Zn₅Ga in P-6m2 by DFT-PBEsol → D(E) averaged from about 0.4 eV below to about 0.4 eV above EF 0.266 states/eV per atom
Sn₂Ge₅C in Pm by DFT (LDA) → D(E) averaged from about 0.4 eV below to about 0.4 eV above EF 0.257 states/eV per atom
Ga₂AlPSb₂ in P3m1, germanium atom occupying an aluminum lattice site, on 1 of 4 sublattice sites by DFT-PBE → D(E) averaged from about 0.4 eV below to about 0.4 eV above EF 0.124 states/eV per atom
Ti₂RuCN₂ in Imm2 by r2SCAN+SOC → D(E) averaged from about 0.4 eV below to about 0.4 eV above EF 0.179 states/eV per atom
rock-salt ScC in Fm-3m by r2SCAN+D3(BJ) → D(E) averaged from about 0.4 eV below to about 0.4 eV above EF 0.683 states/eV per atom
layered LiTiO₂, chlorine atom occupying an oxygen lattice site, on 1 of 14 sublattice sites by DFT-PBE → D(E) averaged from about 0.4 eV below to about 0.4 eV above EF 0.372 states/eV per atom
IrS2 in Pa-3, Sb substituting for Ir, 25% Sb by optB88-vdW → D(E) averaged from about 0.4 eV below to about 0.4 eV above EF 0.576 states/eV per atom
ZrNbCN in P4/mmm, neutral interstitial oxygen atom, periodic cell with 32 atoms by DFT-PBEsol → D(E) averaged from about 0.4 eV below to about 0.4 eV above EF 0.346 states/eV per atom